DFT results

- rhodplumsite (Rh3Pb2S2), biaxial ε_∥ = +1.6%, (0001) plane: optB88-vdW average DOS within approximately ±0.2 eV of the Fermi level 0.579 states/eV per atom, E_strained − E_unstrained 5.662 meV per atom, mean in-plane stress (negative in compression) 2.348 GPa
- Mg3TaAu4 (space group P4/mmm), constrained to the Mg3HfAu4 lattice: DFT-r2SCAN average DOS within approximately ±0.2 eV of the Fermi level 0.426 states/eV per atom, shear modulus (VRH average) 35.30 GPa, E_Hill 93.95 GPa, stiffness matrix element C11 110.5 GPa, stiffness matrix element C12 82.19 GPa, stiffness matrix element C13 81.73 GPa
- Sc4SbS3 (space group Pmm2): DFT-HSE06 (remark: doubtful: the k-mesh, or the interpolation on it, may be too coarse) average DOS within approximately ±0.2 eV of the Fermi level 0.329 states/eV per atom
- Ga3AlPBi3 (space group Pmm2): DFT-r2SCAN average DOS within approximately ±0.2 eV of the Fermi level 0.038 states/eV per atom
- PtNi2 (space group P-3m1), constrained to the CoNi2 lattice: LDA (VWN) average DOS within approximately ±0.2 eV of the Fermi level 1.465 states/eV per atom, average Fermi velocity 3.141 10⁵ m/s, spin polarization around the Fermi energy -60.12 %, largest on-site spin moment 0.615 Bohr magnetons
- hexagonal close-packed Mo: DFT-r2SCAN average DOS within approximately ±0.2 eV of the Fermi level 1.162 states/eV per atom, average Fermi velocity 5.445 10⁵ m/s, E − E_bcc 495.6 meV per atom
- CuW3 (space group Immm), on the lattice of TiW3: MS0 average DOS within approximately ±0.2 eV of the Fermi level 0.739 states/eV per atom, average Fermi velocity 3.719 10⁵ m/s
- Th2FeSnN2As2 (space group P-4m2): DFT-r2SCAN average DOS within approximately ±0.2 eV of the Fermi level 0.199 states/eV per atom, spin polarization around the Fermi energy -48.12 %, largest on-site spin moment 2.892 Bohr magnetons
- HfGe (space group P63/mmc): TM average DOS within approximately ±0.2 eV of the Fermi level 0.361 states/eV per atom, average Fermi velocity 5.030 10⁵ m/s
- WRhCoCu (space group F-43m): SCAN average DOS within approximately ±0.2 eV of the Fermi level 0.560 states/eV per atom, average Fermi velocity 2.643 10⁵ m/s, spin polarization around the Fermi energy 70.97 %, largest on-site spin moment 1.413 Bohr magnetons
- Fe4Co2PdNi (space group P4mm), at 4 GPa: DFT (LDA) average DOS within approximately ±0.2 eV of the Fermi level 1.000 states/eV per atom, spin polarization around the Fermi energy -66.07 %, largest on-site spin moment 2.737 Bohr magnetons
- Ru3CoPtNi (space group P4mm), constrained to the Fe3CoPtNi lattice: WC average DOS within approximately ±0.2 eV of the Fermi level 1.193 states/eV per atom, spin polarization around the Fermi energy -6.83 %, largest on-site spin moment 0.964 Bohr magnetons
- ZrMo2C2 (space group Immm): rev-vdW-DF2 average DOS within approximately ±0.2 eV of the Fermi level 0.570 states/eV per atom
- Co3Pb (space group Cmcm): DFT-HSE06 average DOS within approximately ±0.2 eV of the Fermi level 0.199 states/eV per atom, spin polarization around the Fermi energy 33.74 %, largest on-site spin moment 1.843 Bohr magnetons
- Pt5CuP (space group P4/mmm), +1.5% biaxial strain in (001), no Poisson relaxation: DFT-PBEsol average DOS within approximately ±0.2 eV of the Fermi level 0.822 states/eV per atom, E_strained − E_unstrained 10.77 meV per atom, mean in-plane stress (negative in compression) 7.654 GPa
- MgAu2Ga (space group P63/mmc): DFT-PBEsol average DOS within approximately ±0.2 eV of the Fermi level 0.223 states/eV per atom